Simulation summary

Compound, Space group, Functional, Refractive index (RI), Δn
Ba₂PbTiO₆, #166, "r2SCAN, of the electrons alone, at long wavelengths", 2.401, 0.017